Ga<sub>16</sub>N<sub>15</sub>P [No. 156] by r2SCANh => calculated band gap with spin-orbit coupling 2.08 eV, density 5.99 g/cm³, energy above competing phases 76 meV/atom